tetragonal rutile stannic oxide, (N_{O} + F_{O}) complex, charge 0, atom: Sn with 1 N at 2.00 Å, 4 O at 2.03 to 2.08 Å and 1 F at 2.27 Å, 2.0 Å from the defect by PBEsol ΔSCF on r2SCAN geometries (remark: such values missed their lab check, which had only other elements) -> core-level Sn 3d binding-energy shift (relative to the perfect crystal) -0.11 eV